formula	space group	case	method	remark	result
hafnium diphosphide	Pnma, No. 62	hole-type charge carriers	HSE06 + spin-orbit coupling	-	S at carrier concentration 1e+20 cm⁻³ and T = 600 K 4 μV/K
lead dioxide	C2/m, No. 12	hole-type charge carriers	HSE06 + spin-orbit coupling	-	S at carrier concentration 1e+18 cm⁻³ and T = 600 K 724 μV/K; S at carrier concentration 1e+19 cm⁻³ and T = 600 K 609 μV/K; S at carrier concentration 1e+20 cm⁻³ and T = 600 K 412 μV/K; S at carrier concentration 1e+21 cm⁻³ and T = 600 K 222 μV/K
NiGeS3	C2/m, No. 12	mobile electrons	HSE06 + spin-orbit coupling	-	S at carrier concentration 1e+18 cm⁻³ and T = 600 K -657 μV/K; S at carrier concentration 1e+19 cm⁻³ and T = 600 K -459 μV/K; S at carrier concentration 1e+20 cm⁻³ and T = 600 K -271 μV/K; S at carrier concentration 1e+21 cm⁻³ and T = 600 K -134 μV/K
FeRuTe4	P2/m, No. 10	hole-type charge carriers	HSE06 + spin-orbit coupling	-	S at carrier concentration 1e+18 cm⁻³ and T = 600 K 510 μV/K; S at carrier concentration 1e+19 cm⁻³ and T = 600 K 314 μV/K; S at carrier concentration 1e+20 cm⁻³ and T = 600 K 139 μV/K; S at carrier concentration 1e+21 cm⁻³ and T = 600 K 42 μV/K
Bi2Ge2Te5	R3m, No. 160	mobile electrons	HSE06 + spin-orbit coupling	-	S at carrier concentration 1e+18 cm⁻³ and T = 600 K 6 μV/K
BeS	P63mc	electrons	HSE06 + spin-orbit coupling	-	S at carrier concentration 1e+18 cm⁻³ and T = 600 K -564 μV/K; S at carrier concentration 1e+19 cm⁻³ and T = 600 K -367 μV/K; S at carrier concentration 1e+20 cm⁻³ and T = 600 K -174 μV/K; S at carrier concentration 1e+21 cm⁻³ and T = 600 K -51 μV/K
potassium sulfite	P-3m1, No. 164	mobile electrons	HSE06 + spin-orbit coupling	-	S at carrier concentration 1e+18 cm⁻³ and T = 600 K -758 μV/K; S at carrier concentration 1e+19 cm⁻³ and T = 600 K -559 μV/K; S at carrier concentration 1e+20 cm⁻³ and T = 600 K -362 μV/K; S at carrier concentration 1e+21 cm⁻³ and T = 600 K -172 μV/K
ScInO3	P63/mmc, No. 194	hole-type charge carriers	HSE06 + spin-orbit coupling	-	S at carrier concentration 1e+18 cm⁻³ and T = 600 K 880 μV/K; S at carrier concentration 1e+19 cm⁻³ and T = 600 K 682 μV/K; S at carrier concentration 1e+20 cm⁻³ and T = 600 K 484 μV/K; S at carrier concentration 1e+21 cm⁻³ and T = 600 K 288 μV/K
scandium aluminate	P21/m, No. 11	mobile electrons	HSE06 + spin-orbit coupling	-	S at carrier concentration 1e+18 cm⁻³ and T = 600 K -722 μV/K; S at carrier concentration 1e+19 cm⁻³ and T = 600 K -524 μV/K; S at carrier concentration 1e+20 cm⁻³ and T = 600 K -328 μV/K; S at carrier concentration 1e+21 cm⁻³ and T = 600 K -148 μV/K
ZnH2C4O4	C2/c, No. 15	hole-type charge carriers	HSE06 + spin-orbit coupling	-	S at carrier concentration 1e+21 cm⁻³ and T = 600 K 212 μV/K
BaMg3Sn2	C2/m, No. 12	mobile electrons	r²SCAN + spin-orbit coupling	The undoped crystal's own electrons and holes change the coefficient by 10 μV/K or more up to 10²¹ per cm³ at 300 K, up to 10²¹ at 600 K and up to 10²¹ at 900 K, and the second set's often at heavier doping and lower temperature too. Those values, of which some even have their sign reversed, hang on the overlap, and on giving electrons and holes the same relaxation time. r2SCAN can close a real gap. HSE06 gives these bands no gap	S at carrier concentration 1e+18 cm⁻³ and T = 600 K 19 μV/K; S at carrier concentration 1e+19 cm⁻³ and T = 600 K 19 μV/K; S at carrier concentration 1e+20 cm⁻³ and T = 600 K 18 μV/K; S at carrier concentration 1e+21 cm⁻³ and T = 600 K -2 μV/K
BaCaGaF7	P2/c, No. 13	hole-type charge carriers	r²SCAN + spin-orbit coupling	The holes are so heavy that they may hop rather than move in bands, which the calculation assumes	S at carrier concentration 1e+18 cm⁻³ and T = 600 K 780 μV/K; S at carrier concentration 1e+19 cm⁻³ and T = 600 K 582 μV/K; S at carrier concentration 1e+20 cm⁻³ and T = 600 K 383 μV/K; S at carrier concentration 1e+21 cm⁻³ and T = 600 K 181 μV/K